Computed values

Task: estimate the DFT (PBEsol) result for rhombohedral TiVMoN3 (space group R3).
Answer: net magnetization 0.0 μB per atom

Task: estimate the r2SCAN+rVV10 result for the (001) surface of orthorhombic Ta2MoN5 (space group Cmcm).
Answer: surface energy σ 1.5 J m⁻²

Task: estimate the r2SCAN meta-GGA result for orthorhombic Rb2Pd3S4 (space group Fmmm).
Answer: shear modulus G 11 GPa and E-modulus 28 GPa

Q: What does r2SCAN+rVV10 give for K2Na4Sr12O15 (space group P-3m1)?
A: The mass per unit volume is 4.37 g/cm3, the energy above the convex hull of competing phases is 26 meV per atom and the cohesive energy (E_coh) is 4.74 eV per atom.